crystal, system, method, shortest bond length O-Ru [Å], longest bond length O-Ru [Å], bond length O-Hf (to the adsorbate) [Å]
Ru(0001) slab with an ordered (2×2) overlayer of O adatoms in threefold hcp positions (¼ monolayer), "surface O atom (bonded to 3 Ru, and to Hf of the adsorbate; 0.1 Å above the adsorbate-free surface's top heavy atom) beside intact adsorbed HfCp2Cl2, coverage 0.99 per nm²", r²SCAN+rVV10, 2.04, 2.13, 2.13